First-principles data

According to r2SCAN+rVV10, an α-In2Se3-type monolayer of In2Se3 (at +1% biaxial strain, in a form with sixfold metals and the middle anion moved along a lattice vector, on the polar form's lattice) (remark: not checked against measurements) has an energy relative to the polar phase of 36.81 meV per 5-atom cell.